DFT results

PET-MAD-S 1.6 (machine-learned potential) run on MgH2 (space group Pa-3) finished: energy relative to the rutile phase = 26.01 meV atom⁻¹
MS2 run on GeO2 (space group Fm-3m) (remark: doubtful: it includes the strain energy of another functional's geometry) finished: energy relative to the rutile phase = 710.4 meV atom⁻¹
SevenNet-l3i5 (machine-learned potential) run on rutile MgF2, started as Pnnm finished: energy relative to the rutile phase = 0.000 meV atom⁻¹
Buckingham (force field) run on cubic TiO2 (space group Fm-3m) finished: energy relative to the rutile phase = 193.7 meV atom⁻¹